Simulation summary

We ran r²SCAN on an O atom (bonded to 1 Ga and 2 Zn; 2.87 Å from the defect) at interstitial H (charge -1; as a hydroxyl; nearest metals Zn at 2.5 Å, Zn at 2.8 Å, In at 2.8 Å, In at 2.8 Å and Zn at 2.8 Å) in amorphous In-Ga-Zn oxide (In:Ga:Zn = 5:1:3) (remark: not checked against measurements; a learned potential made the glass; it may ionize in a larger cell; metals trap two of the electrons, and in HSE06 such forms are almost never as stable as charge +1; includes a lasting rearrangement of the glass; without the cell's charged background, about 0.2 eV higher per unit of positive charge; with the core hole its sign may differ) and found that its initial-state O 1s binding energy relative to the average for oxygen in the defect-free film is -0.21 eV and its defect-induced initial-state shift in the O 1s binding energy of the same atom is -0.08 eV.